Calculated properties

| Formula | Symmetry | System | Theory | Result |
|---|---|---|---|---|
| tetragonal Cu$_2$As | P4/nmm, No. 129 | (100) face, slab thickness = 9.6 Å | PBE | avg. NN distance r$_{NN}$ 2.445 angstrom; distance between the top and bottom atomic planes of the slab 7.946 angstrom; minimum distance between any two atoms 2.404 angstrom |
| hexagonal Y$_2$Sc$_2$Si$_3$ | P-6m2, No. 187 | (11-20) face, slab thickness = 11.8 Å | PBEsol | avg. NN distance r$_{NN}$ 2.634 angstrom; distance between the top and bottom atomic planes of the slab 10.27 angstrom; minimum distance between any two atoms 2.494 angstrom |
| In2TeSe | Cm | sheet, 1 layer | r2SCAN+D3(BJ) | avg. NN distance r$_{NN}$ 2.700 angstrom; thickness t measured between outermost atomic centres 5.716 angstrom; a-axis length 4.171 angstrom; b 7.186 angstrom |
| orthorhombic TiTaNbMo$_3$ | Cmm2, No. 35 | (010) face, slab thickness = 6.8 Å | LDA | avg. NN distance r$_{NN}$ 2.675 angstrom; distance between the top and bottom atomic planes of the slab 4.647 angstrom; minimum distance between any two atoms 2.659 angstrom |
| rhombohedral GeSb$_2$Se$_2$Te$_2$ | R3m, No. 160 | 2D form, 1L nanosheet | rev-vdW-DF2 | avg. NN distance r$_{NN}$ 2.868 angstrom; thickness t measured between outermost atomic centres 10.75 angstrom; a-axis length 4.127 angstrom |
| monoclinic Ga$_2$AlAs$_3$ | Cm, No. 8 | (010) face, slab thickness = 18.1 Å | PBEsol | avg. NN distance r$_{NN}$ 2.453 angstrom; distance between the top and bottom atomic planes of the slab 16.59 angstrom; minimum distance between any two atoms 2.428 angstrom |
| hexagonal HgZnS$_2$ | P6$_3$mc, No. 186 | (10-10) face, slab thickness = 10.2 Å | r2SCAN | avg. NN distance r$_{NN}$ 2.342 angstrom; distance between the top and bottom atomic planes of the slab 10.03 angstrom; minimum distance between any two atoms 2.187 angstrom |
| CdZnTe2 | R3m | (11-20) surface, 8.9 Å film | PBEsol | avg. NN distance r$_{NN}$ 2.638 angstrom; distance between the top and bottom atomic planes of the slab 7.425 angstrom; minimum distance between any two atoms 2.578 angstrom |
| rhombohedral LaCuO$_3$ | R-3c, No. 167 | (11-20) face, slab thickness = 5.5 Å | PBEsol | avg. NN distance r$_{NN}$ 1.962 angstrom; distance between the top and bottom atomic planes of the slab 4.719 angstrom; minimum distance between any two atoms 1.830 angstrom |
| β-zinc diphosphide | - | (001) face, slab thickness = 7.4 Å | PBE | avg. NN distance r$_{NN}$ 2.212 angstrom; distance between the top and bottom atomic planes of the slab 6.393 angstrom; minimum distance between any two atoms 2.089 angstrom |
| trigonal NaCaLaI$_6$ | P312, No. 149 | (11-20) face, slab thickness = 4.0 Å | PBE | avg. NN distance r$_{NN}$ 3.027 angstrom; distance between the top and bottom atomic planes of the slab 3.623 angstrom; minimum distance between any two atoms 2.954 angstrom |
| tiemannite (mercuric selenide) | - | (110) face, slab thickness = 4.3 Å | r2SCAN | avg. NN distance r$_{NN}$ 2.591 angstrom; distance between the top and bottom atomic planes of the slab 2.622 angstrom; minimum distance between any two atoms 2.591 angstrom |